Simulation summary

Na/Al co-substituted wurtzite ZnO with cation-site fractions of 25% Na and 25% Al, unstressed, disorder represented by a single Zn24Na12Al12O48 quasirandom cell | HSE06 (remark: not checked against measurements) | low-frequency dielectric constant for E ⊥ c, clamped cell: 8.70 | static k value along c at fixed strain: 8.67